First-principles data

Calculations on GaCuRh2 [P4/mmm] with r²SCAN yield a product of resistivity and electron mean free path along the least favourable axis of 8.74 ×10⁻¹⁶ Ω m².

With r²SCAN, we obtain for Au4CuCa2Ge3 [P-4m2] a product of resistivity and electron mean free path along the least favourable axis of 24.1 ×10⁻¹⁶ Ω m².